{"formula": "MgZn₂O₃", "sg": "I-4m2", "case": "ε_biax = +2% in the (110) plane, all other strains zero", "xc": "r2SCAN meta-GGA", "E(ε) − E(0) [meV/atom]": 8.182, "average of the two in-plane principal stresses (tension taken as positive) [GPa]": 5.511}
{"formula": "Cr₇Si", "sg": "Pm-3", "xc": "r2SCAN meta-GGA", "reflectance at 589 nm [%]": 64.81, "589 nm refractive index": 4.202, "k at 589 nm": 4.551, "193 nm refractive index": 1.185, "k at 193 nm": 2.546}
{"formula": "CaV₇O₁₂", "sg": "Im-3", "xc": "DFT (PBEsol)", "density of states within about 0.4 eV of the Fermi energy [states/eV per atom]": 0.771, "spin polarization near EF [%]": 96.69, "highest spin magnetic moment among all atomic sites [μB]": 2.080}
{"formula": "CFN", "sg": "Imm2", "xc": "r²SCAN+D3(BJ)", "remark": "doubtful: two programs disagree under rVV10", "volume per atom [Å^3/atom]": 15.9}
{"formula": "Ag₂Sn", "sg": "Cmcm", "xc": "DFT-LDA", "E_f [eV/atom]": 0.04}
{"formula": "K₃NbO₂SeS", "sg": "Cmc2₁", "xc": "DFT (PBEsol)", "E_f [eV/atom]": -1.73}
{"formula": "Hf₂Ir₂Co₂GaAl", "sg": "P-4m2", "xc": "PET-OMat-S (machine-learned potential)", "E_f [eV/atom]": -0.72}
{"formula": "Na3Mn2BiO6", "sg": "C2", "xc": "r2SCAN meta-GGA", "magnetization M [μB/atom]": 0.00}
{"formula": "Ga₂Al₂PAs₃", "sg": "P3m1", "case": "+1% [0001] uniaxial strain", "xc": "HSE06 hybrid DFT", "average electron effective mass [m_0]": 0.32}
{"formula": "Ag5Se2Cl", "sg": "C2/m", "case": "+0.8% biaxial strain in the (001) plane", "xc": "r²SCAN0", "computed direct band gap [eV]": 3.226}
{"formula": "Cd₂Pb₄Se₃S₃", "sg": "P1", "case": "lattice parameters set to Cd₂Hg₄Se₃S₃ values", "xc": "DFT (PBEsol)", "average electron effective mass [m_0]": 0.33}
{"formula": "TaNbPd6", "sg": "P-6m2", "case": "+2% biaxial strain in the (11-20) plane", "xc": "HSEsol+SOC", "computed bandgap energy [eV]": 0.00}
{"formula": "K₃In₂Br₅", "sg": "I4/mmm", "xc": "TPSS", "remark": "doubtful: it includes the strain energy of another functional's geometry", "E_f [eV/atom]": -1.38}
{"formula": "C2INO", "sg": "P-1", "xc": "evGW0@r²SCAN", "computed direct band gap [eV]": 5.163}
{"formula": "PtPdAgIn", "sg": "Pmmm", "xc": "PET-OMAD-S (machine-learned potential)", "remark": "without LO-TO splitting", "ω_max(Γ) [cm⁻¹]": 191}
{"formula": "C₃H₆N₈", "sg": "P-1", "xc": "r²SCAN+D3(BJ)", "remark": "doubtful", "average electron effective mass [m_0]": 4.17}